RuSnSe, (010) film, about 9 Å thick (on the ordered crystal's own axes), with S for the outermost Se / HSE / calculated bandgap energy: 0.00 eV
KNa2VO4, (100) film, about 14 Å thick (on the ordered crystal's own axes), with Se for the outermost O / HSE / calculated bandgap energy: 2.64 eV